Calculated properties

Calculations on the gas-phase protolysis Pt(CH3)3Cp + HCl → Pt(CH3)3Cl + CpH with ωB97M-V on a saddle from the learned potential OrbMol-v2 (remark: not checked against measurements; DFT didn't confirm this saddle) yield a singlet transition-state energy without ZPE relative to the free reactants of 54.1 kJ mol⁻¹. Calculations on the homogeneous gas reaction ScBr3 + SiCl3 → ScBr2 + SiBrCl3 (abstraction route) with r²SCAN-D4 on a saddle from the learned potential OrbMol-v2 (remark: not checked against measurements; DFT didn't confirm this saddle) yield an electronic energy of the doublet transition state relative to the separated reactants of -44.9 kJ mol⁻¹. Calculations on the gas-phase oxidative-addition pathway from CoCl2 + Si2H6 to Co(SiH3)2Cl2 with PW6B95-D3(BJ) on a saddle from the learned potential OrbMol-v2 (remark: not checked against measurements; DFT didn't confirm this saddle) yield a transition-state electronic energy relative to the separated reactants (doublet path, step 2 of 2) of 49.6 kJ/mol. Calculations on vapor-phase SiF2 insertion into a bond of ZrF4 producing Zr(SiF3)F3 with r²SCAN-D4 on a saddle from the learned potential OrbMol-v2 (remark: not checked against measurements; DFT didn't confirm this saddle) yield a TS electronic energy relative to the isolated reactants (singlet surface, step 2 of 2) of -69.0 kJ mol⁻¹. Calculations on the vapor-phase conversion of Al(C2H5)(CH3)2 and Zn(C2H5)2 into Al(C2H5)2(CH3) and Zn(C2H5)(CH3) by exchange of ligands with r²SCAN-D4 on a saddle from the learned potential OrbMol-v2 (remark: not checked against measurements; DFT didn't confirm this saddle) yield a singlet transition-state energy without ZPE relative to the free reactants of -65.0 kJ mol⁻¹. With PBE0-D3(BJ) on a saddle from the learned potential OrbMol-v2, we obtain for the vapor-phase conversion of RuCl4 and Zn(C2H5)2 into Ru(C2H5)Cl3 and Zn(C2H5)Cl by exchange of ligands (remark: not checked against measurements; DFT didn't confirm this saddle; a ground state's spin is unsure) a singlet transition-state energy without ZPE relative to the free reactants of -22.3 kJ mol⁻¹. Calculations on the gas-phase ligand exchange Nb((CH3)3CN)(N(CH3)2)3 + Si2H6 → NbH((CH3)3CN)(N(CH3)2)2 + CH3N(CH3)SiH2SiH3 with r²SCAN-D4 on a saddle from the learned potential OrbMol-v2 (remark: not checked against measurements; DFT didn't confirm this saddle) yield a singlet transition-state energy without ZPE relative to the free reactants of 11.4 kJ mol⁻¹. With PW6B95-D3(BJ) on a saddle from the learned potential OrbMol-v2, we obtain for the gas-phase conversion of MoI4 to Mo(SiH3)I3 via silylation by Si2H6 with release of SiH3I (remark: not checked against measurements; DFT didn't confirm this saddle) a triplet-path TS energy relative to the isolated reactants (electronic, no ZPE) of 61.6 kJ mol⁻¹. With ωB97M-V on a saddle from the learned potential OrbMol-v2, we obtain for the bimolecular gas-phase addition step HI + CrO2Cl2 → CrO(OH)Cl2I (remark: not checked against measurements; DFT didn't confirm this saddle) a singlet transition-state energy without ZPE relative to the free reactants of -3.9 kJ mol⁻¹. With PW6B95-D3(BJ) on a saddle from the learned potential OrbMol-v2, we obtain for the vapor-phase conversion of PtH(CH3)(CO)2 and AlH3 into PtH2(CO)2 and AlH2(CH3) by exchange of ligands (remark: not checked against measurements; DFT didn't confirm this saddle) a singlet transition-state energy without ZPE relative to the free reactants of -52.1 kJ mol⁻¹. Calculations on the vapor-phase conversion of Al(C2H5)F2 and Zn(C2H5)2 into Al(C2H5)2F and Zn(C2H5)F by exchange of ligands with ωB97M-V on a saddle from the learned potential OrbMol-v2 (remark: not checked against measurements; DFT didn't confirm this saddle) yield a TS electronic energy relative to the isolated reactants (singlet surface, step 1 of 2) of -14.5 kJ mol⁻¹. Calculations on the gas-phase oxidative addition RuCl4 + N2H4 → Ru(NH2)2Cl4 with PBE0-D3(BJ) on a saddle from the learned potential OrbMol-v2 (remark: not checked against measurements; DFT didn't confirm this saddle; a ground state's spin is unsure) yield a TS electronic energy relative to the isolated reactants (singlet surface, step 2 of 2) of 97.9 kJ mol⁻¹.